PET-OMat-S (machine-learned potential) run on Co13Sn3 (Pm-3m) finished: elastic modulus C11 = 149.1 GPa, elastic modulus C12 = 163.6 GPa, elastic modulus C44 = 85.76 GPa
DFT-r2SCAN run on Ti3Co2NiSi3 (Cm), -0.75% biaxial strain parallel to (001) finished: distance from cobalt to the furthest atom in its first coordination sphere = 2.600 Å, strain along the (001) plane normal = 0.755 %